DFT results

| formula | symmetry | case | theory | remark | result |
|---|---|---|---|---|---|
| SiH3SiHSiH3 on Ni-terminated delta-Ni2Si(100) (axes b < a < c) | - | - | r²SCAN+rVV10//rev-vdW-DF2 | the same calculation in rev-vdW-DF2 missed its lab check; a bond is so stretched that an adsorbate may be little more than its pieces; some starts fell apart, so it may be short-lived | reaction energy of formation from gaseous SiH4 and gaseous H2 -4.40 eV |
| the gas-phase protolysis MoH2Cp2 + CH3OH → MoH(CH3O)Cp2 + H2 | - | - | r²SCAN-D4//ωB97X-D3(BJ) | the same calculation in ωB97M-V missed its lab check on activation energies | Δ‡H at 298 K (singlet PES, referenced to separated reactants) 195.2 kJ/mol |
| cubic strontium titanate | Pm-3m | Si_Ti | r²SCAN with HSE06 band edges + a polaron self-interaction correction | a charge may not be stable; such peaks were too low in GaN | PL peak position for radiative electron capture by the +1 charge state 1.60 eV |
| gas-phase reaction MoEt6 + NH3 → MoEt5(NH2) + C2H6 | - | - | PBE0-D3(BJ) | - | absolute wavenumber of the transition state's imaginary normal mode 1442 cm^-1; d(N-H) of the breaking bond in the transition state 1.313 Å; d(Mo-C) of the breaking bond in the transition state 2.621 Å; C-H distance of the forming bond at the TS 1.392 Å; Mo-N distance of the forming bond at the TS 2.181 Å |
| hydroxylated α-Al2O3(0001), with 15.3 bridging OH per nm² | - | band of the O-H stretch of hydrogen-bonded OH bonded to two Al and Mo (the higher in wavenumber of 2 such; one mode per cell) at the reacting site after the step O-H* + MoOCl4 → O-MoOCl3* + HCl, 1.4 nm² cell | r²SCAN+rVV10 | such values missed their lab check in r2SCAN+rVV10; the product may have lower forms; rough for a hydrogen-bonded group | Morse-estimated fundamental ν_01 3338 cm^-1 |
| amorphous SiO2 with 4.1 OH per nm² | - | reaction [C6H5N]H* + MoO2Cl2 → [C6H5N]MoO2Cl* + HCl at a full inhibitor layer of aniline (bound by aniline + OH* → C6H6N* + H2O; 3.4 per nm²), 1.45 nm² cell, gas at 10 Pa | transition-state theory on r²SCAN+rVV10 | not checked against measurements; one patch of a glass that a learned potential made; the slab has a lower form; with estimated vibrations | lg(r_net / s⁻¹) per site, competing pathways excluded, T = 250 °C -11.7; lg(r_net / s⁻¹) per site, competing pathways excluded, T = 400 °C -9.2; lg(r_net / s⁻¹) per site, competing pathways excluded, T = 550 °C -7.5 |
| Zn* on Ni(111) | - | - | RPBE//rev-vdW-DF2 | the same calculation in rev-vdW-DF2 missed its lab check on binding energies | harmonic ΔG_ads at 200 °C, 10 Pa -0.11 eV; harmonic ΔG_ads at 300 °C, 10 Pa 0.09 eV; harmonic ΔG_ads at 400 °C, 10 Pa 0.29 eV |
| dissociation of cyclo[CH2CH2CH2CH2CH]* into cyclo[CH2CH2CH2CHCH]* and H* on Sc/Si-terminated ScSi(010) (c < a < b setting) | - | - | RPBE//rev-vdW-DF2 | not checked against measurements; the program warned about an electronic state | energy change of the surface reaction, each species adsorbed on its own 0.41 eV |
| aqueous Si(OH)3-CH2SiH3 + NH2O⁻ reaction (Si-C bond broken, SiC or SiCO cluster model) | - | with 3 extra explicit water molecules and 1 M etchant, via an associative route | ωB97M-V/SMD//B3LYP-D4 | this method missed its lab check | ΔE_elec of the reactant complex vs. separated reactants -88.8 kJ/mol; electronic energy of transition state 1 (silicon–oxygen bond formation) referenced to the infinitely separated reactants -45.5 kJ/mol; adduct-intermediate electronic energy measured from the reactants at infinite separation -61.5 kJ/mol; ΔE(TS2, Si–C cleavage + H transfer) vs. separated reactants 33.8 kJ/mol; ΔE_elec of the product complex vs. separated reactants -153.2 kJ/mol |
| dissociation of adsorbed TiF3 into TiF2* and F* on Si-terminated C54 TiSi2(111) | - | - | rev-vdW-DF2 | this method puts whole depositions too far uphill | energy change of the surface reaction, each species adsorbed on its own 0.31 eV |
| an O vacancy near the interface of amorphous HfO2 on amorphous InGaZn4O7 | - | 1.8 Å into the amorphous InGaZn4O7 from interface 1, total charge 0, reaction: the O vacancy + H2 → 2 H on its cations | r²SCAN | one path at one site in one model; more than one step, with one saddle converged; not checked against measurements | reverse activation energy 1.14 eV |
| SiHCl3* → SiCl3* + H* on the Si-terminated Mo5Si3(110) surface | - | - | rev-vdW-DF2 | the saddle is mainly another motion than the bond's breaking | Si–H distance in the transition state, breaking bond 1.55 Å; rigid-slab imaginary frequency at the first-order saddle point, given as a positive number 62 cm^-1; Bader charge on the adsorbate in the transition state (net) -0.12 e; ΔE_ZPE‡ for the forward reaction -0.02 eV |
| gas-phase dissociative ionization e⁻ + Rh(C5Me5) → Rh + C5Me5⁺ + 2 e⁻ | - | - | ωB97M-V//ωB97X-D3(BJ) | not checked against measurements; a ground state's spin is unsure; an atom's spin-orbit lowering may be too small | minimum energy thermochemically required for the reaction at 0 K 9.90 eV |
| amorphous HfO2 with 6.7×10¹⁴ OH/cm² | - | reaction HfCl4 → HfCl3* + Cl* at a full inhibitor layer of ethanethiol (bound by EtSH + OH* → C2H5S* + H2O; 3.3 per nm²), surface cell area 1.19 nm², p = 10 Pa | transition-state theory on r²SCAN+rVV10 | not checked against measurements; from a constrained structure, not a true saddle; one patch of a glass that a learned potential made; the product can fall back, so it assumes a further step that takes 1 s; the top may be a constrained point on the way into the layer; with estimated vibrations | lg(r_net / s⁻¹) per site, competing pathways excluded, T = 150 °C -2.1; lg(r_net / s⁻¹) per site, competing pathways excluded, T = 250 °C -2.2; lg(r_net / s⁻¹) per site, competing pathways excluded, T = 350 °C -3.9 |
| formation of [VO2Cl2(OH)]²⁻ and H⁺ from [VO2Cl2]⁻ and H2O in water | - | - | ωB97M-V/C-PCM//B3LYP-D4 with no outer waters and a literature proton hydration energy | the same calculation in ωB97M-V/SMD missed its lab check | acidity constant pK_a at 25 °C 10.0 |
| polar orthorhombic Hf0.5Zr0.5O2 with Ge substituting for 6.25% of the cations | - | (111) epitaxial film, +1% biaxial strain, alloy modeled by one Hf15Zr15Ge2O64 SQS | r²SCAN | not checked against measurements | ⟨ε^S⟩, static relative permittivity 26.8; out-of-plane static dielectric constant at fixed strain 26.9; ε_∞ (mean) 4.81; static dielectric constant for E ∥ a (long axis), clamped cell 20.1; ε_b at fixed strain (static) 30.1; κ along the polar axis c (static, fixed strain) 30.2 |
| phenol adsorbed on bare Si(100), with buckled dimers (p(2×2)) | - | undissociated, 0.85 molecules/nm² | r²SCAN+rVV10 | - | shortest C(adsorbate)-Si(surface) bond length 1.95 Å; largest C-C bond length change upon adsorption 0.111 Å |
| single gas-phase pair of neutral Mg and Rb atoms | - | lowest state found, E(AB) − E(A) − E(B) | scalar-relativistic Hartree-Fock | not checked against measurements | V(r = 0.2 Å) 8478.0 eV; V(r = 0.25 Å) 5309.8 eV; V(r = 0.3 Å) 3471.0 eV; V(r = 0.35 Å) 2367.2 eV; V(r = 0.4 Å) 1684.2 eV; V(r = 0.45 Å) 1244.0 eV |
| otherwise bare In2O3(111) slab in the bixbyite structure carrying 1.7 adsorbed HCl per nm² | - | reaction HCl(g) → HCl(surface, split or whole), periodic surface cell, 1.78 nm² in area | RPBE//r²SCAN+rVV10 | not checked against measurements | coverage-averaged reaction energy, 0 → this coverage -1.79 eV; avg. reaction energy, initial coverage 0.6 nm⁻², final coverage as stated -1.75 eV |
| gaseous Cu(hfac)2(CO) | - | hfac: hexafluoroacetylacetonato | PBE0-D3(BJ) | - | molecular dipole moment 0.86 D; HOMO eigenvalue -8.03 eV; calculated HOMO-LUMO separation 4.78 eV; zero-point correction 371.5 kJ/mol; absolute entropy at 298 K (standard state) 800 J/(mol K); ω of the strongest IR band (harmonic) 1240 cm^-1 |
| β-silicon nitride | P6_3/m | V_N-V_Si complex, q = +1, S = 1, 3-coordinate N site, mean N–Si distance 1.73 Å, near-C1 symmetry | HSE06 | - | total spin population on the N atoms 1.96 electrons; total spin population on the Si atoms 0.04 electrons |
| monolayer MoS2, after replacing 8.6 S per nm² by Cl | - | 1.40 nm² cell | RPBE//r²SCAN+rVV10 | a rebuilt layer, which a real surface needn't reach | E_vac(modified) − E_vac(unmodified), each relative to the potential deep in the slab -0.85 eV |
| gaseous MnI2 | - | name: manganese diiodide | ωB97X-D3(BJ) | - | zero-point energy 0.038 eV |
| monoclinic InGaZnO4 (IGZO) | P2/m | Hf_Ga, cations ordered, energetically most favourable configuration at each charge | HSE06 | not checked against measurements | ΔE_f (q = +1, E_F = E_VBM) at a hydrostatic volume change ΔV/V_0 = -1.5% 185 meV; ΔE_f (q = +1, E_F = E_VBM) at a hydrostatic volume change ΔV/V_0 = +1.5% -179 meV; formation enthalpy change of the defect in charge state +1 with -2% equibiaxial strain in the (001) plane, Fermi energy at the valence-band edge -65 meV; formation enthalpy change of the defect in charge state +1 with +2% equibiaxial strain in the (001) plane, Fermi energy at the valence-band edge 98 meV; change in defect formation energy at -1% strain under uniaxial stress along [100], charge state +1, Fermi level at the VBM -16 meV; change in defect formation energy at +1% strain under uniaxial stress along [100], charge state +1, Fermi level at the VBM 15 meV |
| cubic Ir (iridium) | Fm-3m | Sn solute substituting for Ir at the 60° dislocation with Burgers vector 1/2⟨110⟩, Burgers vector b = 1/2⟨110⟩, ξ = ⟨110⟩, glide on (111), linear defect density of 1 per 8.1 Å | PBEsol | - | distance between Sn and its closest neighboring atom in the bulk 2.73 Å; Lowdin charge of Sn, bulk -0.24 e |
| CCN(ads) → C2(ads) + N(ads) on the Rh(111) surface | - | - | r²SCAN+rVV10//rev-vdW-DF2 | the same calculation in rev-vdW-DF2 missed its lab check; the slab's lower magnetic state isn't used | E_a from the adsorbed reactant 2.00 eV |
| O impurity in the Σ17 (410)/[001] symmetrical tilt grain boundary of fcc Cu | - | site of lowest segregation energy, one solute atom per 0.79 nm² | r²SCAN | - | shortest O-Cu distance from the solute 1.95 Å; Bader charge of the O solute -1.16 e; volume of the Voronoi polyhedron around the O solute 8.8 Å3 |
| perovskite BaTiO3 with 1 Al for Ti and 1 F for O in 8 formula units | - | lowest arrangement found, stress-free, space group Cm, pseudocubic axes a ≤ b ≤ c | PBEsol on r²SCAN+rVV10 geometries | not checked against measurements | mean Al Born charge Z* parallel to a 4.25 e; average Born dynamical charge of Al along b 4.25 e; average Born effective charge of Al along the c axis 3.48 e; mean O Born charge Z* parallel to a -3.06 e; average Born dynamical charge of O along b -3.06 e; average Born effective charge of O along the c axis -2.74 e |
| amorphous In-Ga-Zn oxide (In:Ga:Zn = 3:1:1) | - | In atom (bonded to 5 O; 3.54 Å from the defect) at an O vacancy holding two H (charge +2; as one H on metal and a hydroxyl; the missing O was bonded to 3 In; nearest metals In at 1.8 Å, In at 2.5 Å, In at 2.7 Å, Zn at 3.3 Å and In at 3.5 Å) | HSE06 on r²SCAN geometries | such values missed their lab check, which had only other elements; a learned potential made the glass | ¹¹⁵In C_Q -275 MHz |
| model native oxide of Cu: Cu2O(100), bridging OH coverage 5.6 per nm² | - | reaction O-H* + Hf(MeCp)2Me(OMe) → O-Hf(MeCp)2(OMe)* + CH4 (Hf(MeCp)2Me(OMe) = methoxo(methyl)bis(methylcyclopentadienyl)hafnium), 1.43 nm² of surface per supercell | r²SCAN+rVV10 | - | d_TS(H–C) of the bond formed in the reaction 1.53 Å; d_TS(Hf–O) of the bond formed in the reaction 2.27 Å; O–H separation at the saddle point for the bond that breaks 1.09 Å; Hf–C separation at the saddle point for the bond that breaks 2.64 Å; lower bound on the imaginary frequency of the transition state 337 cm^-1 |
| dissociative ionization of gas-phase CoF2 by electron impact to give CoF⁺ + F + 2e⁻ | - | - | B2GP-PLYP-D3(BJ)//ωB97X-D3(BJ) | not checked against measurements | minimum energy thermochemically required for the reaction at 0 K 13.98 eV |
| gas-phase reaction Ru(MeCp)2 → Ru(cyclo[C(CH2)CHCHCHCH])(MeCp) + H | - | - | rev-vdW-DF2//PBE0-D3(BJ) | not checked against measurements | ΔH_rxn at 298 K 371.9 kJ/mol |